DFT results

## MgGeZn2O4 [I-42m]
TM results
calculated energy gap: 1.1 eV